First-principles data

Formula & Space group & Case & Functional & Calculated band gap [eV] \\
\hline
trigonal MoCoNi & P3m1, no. 156 & - & rev-vdW-DF2+SOC & 0.00 \\
tetragonal TiPdAu & I4mm, no. 107 & (100) surface plane, d_slab = 8.3 Å & DFT-r2SCAN & 0.00 \\
Sc2Se & - & (100) film, about 7 Å thick, with Lu for the outermost Sc & DFT-r2SCAN & 0.00 \\
orthorhombic AgHS & Ama2, no. 40 & (110) surface plane, d_slab = 8.6 Å & HSE12s & 2.84 \\